DFT results

- LaY in R3m, (11-20) surface, 3.7 Å film: rev-vdW-DF2 (remark: doubtful: it includes the strain energy of another functional's geometry) surface formation energy 1.11 J m⁻²
- Na4Cl3Br in Immm, neutral Br vacancy, under -0.75% of biaxial strain in the (100) plane, 32-atom cell: r2SCAN+rVV10 total spin magnetic moment of the cell 1 μ_B, highest spin magnetic moment among all atomic sites 0.013 μ_B
- TiPdSi2 (100) surface in Pmn2_1, #31, 7.8-Å-thick slab: MACE-MPA-0 (machine-learned potential) surface formation energy 1.34 J m⁻²
- chalcopyrite silver gallium sulfide (110) surface, 8.2-Å-thick slab: PBE+D3(BJ) conduction band minimum below the vacuum level 4.36 eV
- Mn6MgInC2 in Fm-3m, #225: PBEsol ΔHf -0.02 eV/atom
- CdHgSSe (11-20) surface in R3m, #160, 4.3-Å-thick slab: HSE06 conduction band minimum below the vacuum level 3.83 eV
- In4Sb3As in P-43m, #215, mercury on the indium site (HgIn), substituted fraction x = 1/16: PET-OMat-S (machine-learned potential) ΔE_sub 0.73 eV
- ZrSiTe in P4/nmm, neutral Te interstitial, 24-atom cell, from the pure elements: optB88-vdW (remark: doubtful: it includes the strain energy of another functional's geometry) E_form 6.04 eV
- chalcopyrite InGaP2 (110) surface, 6.0-Å-thick slab: PBEsol conduction band minimum below the vacuum level 4.79 eV
- As3P in R-3m: LDA ΔHf 0.02 eV/atom
- Al3InP4 in P-43m, #215: PBEsol cell length a 5.567 angstrom
- MoTe2 (molybdenum ditelluride) in P2_1/m, #11, ultrathin sheet, thickness of 2 layers: LDA electronic density of states near the Fermi level (within about 0.2 eV) 0.313 states/eV per atom
- Ga4Al4As3Sb5 in P1, #1, zinc on the gallium site (ZnGa) (site 1 of 4), substituted fraction x = 1/8: PET-OMAD-S (machine-learned potential) ΔE_sub 0.32 eV
- Zn5S3SeTe in Cm, #8: r2SCAN computed largest gap near EF 0.692 eV, computed E_LUMO − E_HOMO 0.692 eV
- LiAg (10-10) surface in P6_3/mmc, #194, 12.7-Å-thick slab: PET-MAD-S 1.6 (machine-learned potential) surface formation energy 0.75 J m⁻²
- FeNiB2 (010) surface in P2_1/m, #11, 7.5-Å-thick slab: PBEsol (remark: doubtful) conduction band minimum below the vacuum level 5.29 eV
- MnPtSe2S2, ultrathin sheet: WC (remark: doubtful: it includes the strain energy of another functional's geometry) alloy formation energy referenced to the corresponding MnPtS4 and MnPtSe4 sheets 1.180 meV atom⁻¹
- CrTiHfN3 (010) surface in Imm2, #44, 6.5-Å-thick slab: optB88-vdW electronic density of states near the Fermi level (within about 0.2 eV) 0.381 states/eV per atom, spin polarisation near the Fermi level -4.77 %, highest spin magnetic moment among all atomic sites 3.077 μ_B
- TaNbN2 (100) surface in Imm2, #44, 8.9-Å-thick slab: PBE mean nearest-neighbor separation 2.158 angstrom, slab thickness d between the centres of the outermost atoms 7.247 angstrom, smallest interatomic separation 2.050 angstrom
- HfS2 in P63mc, sheet, 4 layers: HSE06 computed bandgap 1.88 eV [experiment: bulk HfS2 (phase not stated): band gap 1.96 eV (single crystal, 298 K, indirect, E perpendicular to c, optical transmission)]
- CaHBr (calcium hydride bromide) in P4/nmm, #129, ultrathin sheet, thickness of 2 layers: PBEsol+D3(BJ) ionization energy 6.96 eV
- Tl3AsSe3 (thallium arsenic selenide) in R3m, #160, (11-20) facet, 4.9-Å-thick slab: GLLB-SC computed lowest direct band-gap energy E_dir 2.935 eV [experiment: bulk Tl3AsSe3 (R3m): band gap 1.3 eV]
- GaAlB2N4 in P3m1, (11-20) surface, 4.3 Å film: RPBE ionization energy 4.82 eV
- zinc-blende aluminum phosphide: PET-OMat-S (machine-learned potential) V/N 20.9 Å³/atom
- MgBrI, Te substituting for I in a sheet, 1 in 12: revPBE+D3(BJ) (remark: doubtful) work function 5.36 eV
- MoS2 (molybdenum disulfide), ultrathin sheet: PBEsol conduction band minimum below the vacuum level 4.38 eV
- HfTi2WSi8 in Pm, #6: LDA electronic density of states near the Fermi level (within about 0.4 eV) 0.408 states/eV per atom
- Cs2HF (11-20) surface in R-3m, #166, 4.3-Å-thick slab: PBEsol ionization energy 3.12 eV
- Rb2MnTe2 in C2/c, #15, neutral hydrogen interstitial (H_i), 30-atom supercell, referenced to the pure elements: PET-OMat-S (machine-learned potential) E_form 0.74 eV
- SnGe4 in C2/m, #12, phosphorus on the germanium site (PGe) (site 1 of 4), P doping level: 12.5%: LDA electronic density of states near the Fermi level (within about 0.4 eV) 0.172 states/eV per atom
- LiOH (lithium hydroxide) in P4/nmm, #129, lead on the lithium site (PbLi), -1% (001) epitaxial strain, dopant fraction 1/8: LDA (remark: doubtful: it includes the strain energy of another functional's geometry) ΔE_sub 5.86 eV
- TiSiO4 (titanium orthosilicate) in Cmmm, #65: r2SCAN V/N 9.1 Å³/atom